Simulation summary

Formula & Space group & Method & Bulk elastic modulus [GPa] \\
\hline
Pb3Si4 & R-3m & PET-MAD-S 1.6 (machine-learned potential) & 54 \\
ordered MgSe$_{0.5}$Te$_{0.5}$ & I-42d & r²SCAN & 44 \\
AuAlSe2 & P42/m & LDA & 21 \\
Rb$_4$MgP$_2$ & R-3m & PET-MAD-S 1.6 (machine-learned potential) & 14 \\